Calculated properties

Within r2SCAN+rVV10, Sr5In2Bi6 [Pbam] is found to have a mean Bader charge on strontium atoms of 1.39 e, a mean Bader charge on indium atoms of 0.19 e and a mean Bader charge on bismuth atoms of -1.22 e.